Within DD-PBE0 on r2SCAN geometries, an extra Ni atom in amorphous SiOCN with 11% H (Fermi level at mid-gap) (remark: not checked against measurements; the glass is a bond-switching model) is found to have a most stable charge state of 1 e. Co_i in amorphous In2O3 (EF at midgap) was studied in DFT-r2SCAN (remark: not checked against measurements; a learned potential made the glass), where its most stable charge state equals 3 e. Na_Ga at an a-type edge threading dislocation in gallium nitride (P63mc, no. 186) (Burgers vector 1/3⟨11-20⟩, line along [0001], glide plane (1-100), core structure: 8 ring, one defect per 10.4 Å of line) was studied in HSE06 on r2SCAN geometries (remark: not checked against measurements), where its most stable charge state (at the core, Fermi level at mid-gap) equals -1 e, its most stable charge state (in the bulk, Fermi level at mid-gap) equals -2 e, its transition level above the bulk valence band (0/-1, at the core) equals 1.20 eV, its transition level above the bulk valence band (-1/-2, at the core) equals 1.99 eV, its transition level above the bulk valence band (+1/0, in the bulk) equals 0.51 eV and its transition level above the bulk valence band (0/-1, in the bulk) equals 0.97 eV. Within DD-PBE0 on r2SCAN geometries, Sn_i in amorphous Si4O5N2 (EF at midgap) (remark: not checked against measurements; a learned potential made the glass; no lower charge was tried) is found to have a most stable charge state of 0.00 e. an extra Au atom in amorphous SiO2 (Fermi level at mid-gap) was studied in r2SCAN+rVV10 on r2SCAN geometries (remark: not checked against measurements; a learned potential made the glass), where its most stable charge state equals 1 e. Ni on Si's site at the Si core of the Lomer edge dislocation in SiC (F-43m) (Burgers vector 1/2⟨110⟩, line along ⟨110⟩, glide plane (001), core structure: 5/7 ring, one defect per 12.3 Å of line) was studied in HSE06 on r2SCAN geometries (remark: not checked against measurements; the crystal between the cell's cores is strongly sheared), where its most stable charge state (at the core, Fermi level at mid-gap) equals 0.00 e, its most stable charge state (in the bulk, Fermi level at mid-gap) equals -1 e, its transition level above the bulk valence band (+1/0, at the core) equals 0.91 eV, its transition level above the bulk valence band (0/-1, at the core) equals 1.25 eV, its transition level above the bulk valence band (-1/-2, at the core) equals 1.81 eV and its transition level above the bulk valence band (+2/+1, in the bulk) equals 0.06 eV. Within r2SCAN+rVV10 on r2SCAN geometries, an extra Ca atom in amorphous SiOCN with 11% H (Fermi level at mid-gap) (remark: not checked against measurements; the glass is a bond-switching model; no lower charge was tried) is found to have a most stable charge state of 0.00 e. Within DFT-r2SCAN, Ru_i in amorphous As2Se3 (EF at midgap) (remark: this method missed its lab check; a learned potential made the glass; the guest binds to a flaw of the glass in some cells) is found to have a most stable charge state of 0.00 e.